In2Al3BiSb4(11-20) surface [R3m]
functional: r²SCAN+rVV10
surface energy: 0.61 J/m²

YTiTaO6 (yttrium titanium tantalate) [P3], (10-11) surface plane
functional: r²SCAN
surface energy: 0.93 J/m²

ScSbTe3(1 0 3) surface [Pnma]
functional: r²SCAN+rVV10
surface energy: 0.29 J/m²

BiSbAsTe3SI(01-15) surface [R3m]
functional: r²SCAN+rVV10
surface energy: 0.37 J/m²

half-Heusler ScNiBi(1 1 0) surface, no spin
functional: r²SCAN
surface energy: 1.28 J/m²

Ga4Al2Sb5As [P3m1], (11-21) surface
functional: r²SCAN+rVV10
surface energy: 0.70 J/m²

SiS2F12 [R-3], (0001) surface
functional: r²SCAN+rVV10
surface energy: 0.08 J/m²

K3TeSeSCl(0 1 1) surface [Pm]
functional: r²SCAN+rVV10
surface energy: 0.29 J/m²